First-principles data

Crystal & System & Functional & Remark & Lower limit of log10 of the uptake rate on TiSi2(001) over that on HfO2 (150 °C) & Upper limit of log10 of the uptake rate on TiSi2(001) over that on HfO2 (150 °C) \\
\hline
bare (001) face of TiSi$_2$ in the C54 structure versus a-HfO$_2$ with an areal OH density of 6.7 nm⁻² & initial uptake of tetrakis(dimethylamido)hafnium after the inhibitor butanal (100 Pa; a layer with a one-molecule gap in each cell wherever it stays), gas-phase precursor at a pressure of 10 Pa & transition-state theory on optB88-vdW//r²SCAN+rVV10 (no better than guessing on published processes) & r2SCAN+rVV10 missed its lab check on sticking probabilities; first steps on ideal surfaces, not a film's selectivity; one patch of a glass that a learned potential made; the limits are for a further step that takes 1 s or no time; the slab has a lower form; this approach missed its lab check on selectivity; uptake on HfO2 is rough; uptake on TiSi2(001) is rough & -11.1 & 0.0 \\